Task: estimate the DFT (r2SCAN) result for ZrPd5Ga (space group P4/mmm) (+2% uniaxial strain along [001]).
Answer: mean lateral strain ε_lat -0.732 %